Simulation summary

orthorhombic NbZr2C (space group Cmcm, #63), (010) plane strained biaxially by +1% / HSE06 (remark: without LO-TO splitting) / highest zone-center phonon: 502 cm-1
tetragonal RuO4 (space group I-42m, #121), under 6 GPa pressure / LDA (remark: without LO-TO splitting) / highest zone-center phonon: 976 cm-1
orthorhombic ThSeF2 (space group Pmmn, #59), keeping the ThSF2 lattice / SevenNet-0+D3(BJ) (machine-learned potential) (remark: without LO-TO splitting) / highest zone-center phonon: 404 cm-1
orthorhombic Hf2PdSi2 (space group Immm, #71) / PET-OMat-S (machine-learned potential) (remark: without LO-TO splitting) / highest zone-center phonon: 436 cm-1